| Crystal | Space group | System | Functional | Remark | Result |
|---|---|---|---|---|---|
| amorphous InGaZnO<sub>4</sub> with a low mass density of 4.75 g cm⁻³ | - | O atom (bonded to 1 In, 1 Ga and 2 Zn at 1.89 to 2.26 Å), undefected host, quenched structure no. 2 | r2SCAN meta-GGA | such values missed their lab check; a learned potential made the glass | ¹⁷O NMR quadrupolar coupling parameter C_Q -3.14 MHz; EFG asymmetry parameter η 0.04 |
| 4H-SiC | P63mc | interstitial Ti, 4H polytype, charge 0, spin 1, about Cs symmetry, nucleus: Si with 4 C at 1.86 to 1.98 Å and 1 Ti at 2.45 Å, 2.45 Å from the atom with the most spin, mean of 2 alike | HSE06 hybrid DFT | the ground state is unsure | spin density integrated over the atom's Voronoi cell 0.071 electrons; N<sub>s</sub>↑ − N<sub>s</sub>↓ in the atom's PAW sphere -0.003 electrons; spin-up minus spin-down p occupation in the atom's PAW sphere 0.001 electrons; d-orbital spin population in the atom's PAW sphere 0.020 electrons |
| gas-phase reaction Hf(CH3O)3Cp + Si(NH2)4 → Hf(NHSi(NH2)3)(CH3O)3 + CpH | - | second reactant: a molecular model of an amino group; surface modeled: silicon nitride | ωB97M-V//ωB97X-D3(BJ) | another of the model's groups binds in the highest saddle, which may lie too low | ratio of the Eckart tunneling-corrected to the uncorrected rate constant for the highest TS at 100 °C 2.5; ratio of the Eckart tunneling-corrected to the uncorrected rate constant for the highest TS at 200 °C 1.7; ratio of the Eckart tunneling-corrected to the uncorrected rate constant for the highest TS at 300 °C 1.5; ratio of the Eckart tunneling-corrected to the uncorrected rate constant for the highest TS at 400 °C 1.3 |
| dehydrated amorphous SiO<sub>2</sub> with 1.4 free OH groups per nm² and strained, exposed Si atoms | - | reaction SiH3Cl → SiH3* + Cl*, 1.45 nm² slab cell, gas phase at 10 Pa | transition-state theory on r2SCAN+rVV10 | this method missed its lab check on sticking probabilities; one patch of a glass that a learned potential made; the slab has a lower form | Arrhenius activation energy of the reaction from the adsorbed state at 250 °C 0.62 eV; log₁₀ of the Arrhenius prefactor for the surface reaction starting from the adsorbed state, in s⁻¹, at 250 °C 11.9; log10(k/s⁻¹) from the adsorbed state at 250 °C 6.0; log10 of the back-reaction rate constant in s⁻¹ at 250 °C -17.5; log10 of the reaction probability per impingement at T = 250 °C -6.2 |
| free-standing monolayer 1H-MoSe2 with a vacancy of one Mo and all its six Se neighbours | - | 74 atoms per periodic cell of the layer | HSE06+rVV10 on r2SCAN+rVV10 geometries | - | E<sub>HOMO</sub> − E<sub>vac</sub> -5.64 eV; lowest unoccupied eigenvalue aligned to the vacuum level -4.82 eV |
| third transition state in the aqueous cleavage of the Si-Si bond of SiH(SiH3)(OH)-SiH3 (a cluster model of silicon) by water | - | 3 further explicit waters, in pure water, associative path; at this point: H transfer | B3LYP-D4/C-PCM | - | internuclear distance of the scissile Si–Si bond to the leaving group 4.015 Å; imaginary frequency magnitude 924 cm^-1 |
| CHOH(ads) → CH(ads) + OH(ads) on hexagonal MoSi<sub>2</sub>(10-11) (Si termination) | - | - | rev-vdW-DF2 | - | r(C···O) of the scissile bond in the transition structure 1.84 Å; imaginary frequency of the transition state (magnitude, rigid slab) 324 cm^-1; net atomic Bader charges summed over the adsorbate in the transition state -1.38 e; zero-point vibrational energy correction to the forward reaction barrier -0.06 eV |
| the gas-phase dissociative ionization e⁻ + B(CH2tBu)Cl2 → BCl2 + CH2tBu⁺ (rearranged) + 2 e⁻ | - | - | r2SCAN-D4//ωB97X-D3(BJ) | not checked against measurements | E<sub>th</sub> (thermochemical, 0 K) 10.48 eV |